compound  system  functional  remark  result
gas-phase reaction AlMe2(OiPr) + HF → AlMe2F + iPrOH  -  CCSD(T)//PBE0-D3(BJ)  not checked against measurements; the reactants first form a complex; the barrier from the reactants' complex may be much higher  one-step activation enthalpy at 298 K relative to the separated reactants -37.3 kJ/mol
gas-phase reaction BMe2(OEt) → BHMe2 + MeCHO  -  ωB97M-V//PBE0-D3(BJ)  not checked against measurements  one-step activation enthalpy at 298 K 220.5 kJ/mol; activation Gibbs energy ΔG‡ at 298 K and 1 bar for a single step 220 kJ/mol; activation Gibbs energy ΔG‡ at 500 K and 1 bar for a single step 219 kJ/mol; activation Gibbs energy ΔG‡ at 700 K and 1 bar for a single step 218 kJ/mol
the gas-phase ligand exchange Ir(CH2CHCH2)(CO)3 + SiH2Cl2 → IrCl(CO)3 + SiH2ClCH2CHCH2  -  PBE0-D3(BJ)//ωB97X-D3(BJ)  not checked against measurements; part of the path wasn't followed, so the barrier may be higher  Δ‡H at 298 K (singlet PES, referenced to separated reactants) 105.0 kJ/mol
gas-phase protolysis Pt(acac)2 + HCl → Pt(acac)Cl + Hacac  Hacac: acetylacetone (enol), acac: acetylacetonate  PW6B95-D3(BJ)//ωB97X-D3(BJ)  the same calculation in ωB97M-V missed its lab check on activation energies; the saddle lies below the separated products  Δ‡H at 298 K (singlet PES, referenced to separated reactants) 108.0 kJ/mol
the gas-phase reaction SeH(iPr) → SeH2 + propene  -  r2SCAN-D4//PBE0-D3(BJ)  not checked against measurements  one-step activation enthalpy at 298 K 208.5 kJ/mol
gas-phase reaction Ge(NHMe)4 → GeH(NHMe)3 + HN=CH2  -  PBE0-D3(BJ)  not checked against measurements  one-step activation enthalpy at 298 K 299.5 kJ/mol; one-step entropy change on activation at 298 K and 1 bar -11 J/(mol K)
the gas-phase reaction SnCl3(NHiPr) → SnHCl3 + HN=CMe2  -  CCSD(T)//PBE0-D3(BJ)  not checked against measurements  one-step activation enthalpy at 298 K 216.8 kJ/mol
gas-phase reaction MoOF3 + NH3 → MoOF2(NH2) + HF  -  PBE0-D3(BJ)  not checked against measurements; the saddle lies below the separated products; the barrier from the reactants' complex may be much higher  one-step activation enthalpy at 298 K relative to the separated reactants 9.4 kJ/mol; entropic term ΔS‡ of the one-step barrier at 298 K and 1 bar, measured from separated reactants -153 J/(mol K)
gas-phase reaction ZnH(NH2) → Zn + NH3  -  r2SCAN-D4//PBE0-D3(BJ)  not checked against measurements  one-step activation enthalpy at 298 K 254.1 kJ/mol
the gas-phase abstraction Ir(MeCp)(cod) + CH3 → Ir(cyclo[CH2CH2CHCHCH2CHCHCH])(MeCp) + CH4  cod: 1,5-cyclooctadiene  ωB97M-V//ωB97X-D3(BJ)  this method missed its lab check on activation energies  ΔH‡(298 K) relative to separated reactants on the doublet surface 36.9 kJ/mol
gas-phase reaction Sn(hfac)2 + H2O → Sn(OH)(hfac) + Hhfac  hfac: hexafluoroacetylacetonato  ωB97M(2)//PBE0-D3(BJ)  not checked against measurements; the saddle lies below the separated products; the barrier from the reactants' complex may be much higher  one-step activation enthalpy at 298 K relative to the separated reactants 43.2 kJ/mol
protolytic elimination of HF from MoO2F2 + HI to form MoO2FI in the gas phase  -  r2SCAN-D4//ωB97X-D3(BJ)  the same calculation in ωB97M-V missed its lab check on activation energies  Δ‡H at 298 K (singlet PES, referenced to separated reactants) 38.0 kJ/mol
gas-phase reaction BiPh3 + H2O → BiPh2(OH) + C6H6  -  PBE0-D3(BJ)  not checked against measurements; the barrier from the reactants' complex may be much higher  one-step activation enthalpy at 298 K relative to the separated reactants 125.6 kJ/mol; entropic term ΔS‡ of the one-step barrier at 298 K and 1 bar, measured from separated reactants -150 J/(mol K)
gas-phase reaction Ru(tmm)(CO)2 + Si(OH)(NH2)3 → RuH(OSi(NH2)3)(tmm)(CO)2  second reactant: a molecular model of a silanol on nitride; surface modeled: silicon nitride; tmm: trimethylenemethane  ωB97M-V//ωB97X-D3(BJ)  not checked against measurements  ΔH‡ (298 K, triplet path, vs. separated reactants) 216.5 kJ/mol
the gas-phase reaction AsH2(NMe2) → AsH + HNMe2  -  ωB97M-V//PBE0-D3(BJ)  not checked against measurements; the products need a change of spin  one-step activation enthalpy at 298 K 176.8 kJ/mol; activation Gibbs energy ΔG‡ at 298 K and 1 bar for a single step 178 kJ/mol; activation Gibbs energy ΔG‡ at 500 K and 1 bar for a single step 178 kJ/mol; activation Gibbs energy ΔG‡ at 700 K and 1 bar for a single step 179 kJ/mol
gas-phase ligand exchange Pt(MeCp)(CH3)3 + SiH2Cl2 → PtH(MeCp)(CH3)2 + SiHCl2CH3  -  ωB97M-V//ωB97X-D3(BJ)  not checked against measurements; part of the path wasn't followed, so the barrier may be higher  Δ‡H at 298 K (singlet PES, referenced to separated reactants) 148.3 kJ/mol